Simulation summary

With r2SCAN+rVV10, we obtain for the band of the O-H stretch of weakly hydrogen-bonded OH bonded to Si (3 modes per cell) at the reacting site after the step O-SiMe3* + WF6 → O-WF5* + SiMe3F (earlier: SiMe3(NMe2) binds at O-H and loses NMe2 as HNMe2) on α-cristobalite SiO2(101) with 4.9 single silanols per nm² (1.6 nm² cell) (remark: such values missed their lab check in r2SCAN+rVV10; the product may have lower forms; rough for a hydrogen-bonded group) a ν_anh (Morse estimate) of 3561 1/cm.